- ZnIn2ZrN4 (I-4), lattice fixed to that of ZnSc2ZrN4: DFT-HSE06 theoretical E_g (direct) 2.970 eV
- Sr4Bi2O (I4mm): DD-RSH-CAM+SOC theoretical E_g (direct) 1.149 eV
- RbBaHgBi (F-43m): WC theoretical E_g (direct) 0.965 eV
- Al3P2As (I-4m2), +0.5% biaxial strain in the (110) plane: DFT-PBEsol theoretical E_g (direct) 1.735 eV
- ordered Mg0.4Zn0.6Te (I-4m2): HSE12s theoretical E_g (direct) 2.538 eV
- GeSi5N8 (F-43m), -0.8% uniaxial strain along [111]: RS-DDH theoretical E_g (direct) 5.125 eV
- Pb2SnS3 (Immm): HSE12s theoretical E_g (direct) 0.262 eV
- InGa3PSb3 (P3m1), +2% [0001] uniaxial strain: HSE12+SOC theoretical E_g (direct) 0.262 eV, E_strain 4.103 meV/atom, longitudinal stress in uniaxial tension (+) or compression (−) 2.324 GPa
- Na2BiH (I4mm): DFT-PBEsol theoretical E_g (direct) 0.340 eV
- CdAsS2Br (C2/m): DFT-r2SCAN theoretical E_g (direct) 1.241 eV
- TlHSe (P-1): DFT (LDA) (remark: doubtful: it relaxed to a cell whose proportions differ from the given one's by over 8%) theoretical E_g (direct) 0.429 eV
- B2NP (P3m1): DFT-HSE06 theoretical E_g (direct) 1.889 eV
- AlPbO3 (P-31m): DFT-r2SCAN theoretical E_g (direct) 0.538 eV
- RbAlSiO4 (I-4): SCAN+rVV10 theoretical E_g (direct) 5.034 eV
- Sr2NaO2Br (R-3m): DFT-HSE06 theoretical E_g (direct) 3.626 eV
- CdZn3Se3Te (Cm), +1.5% uniaxial strain along [001]: DFT-HSE06 theoretical E_g (direct) 1.226 eV, E_strain 1.078 meV/atom, longitudinal stress in uniaxial tension (+) or compression (−) 0.890 GPa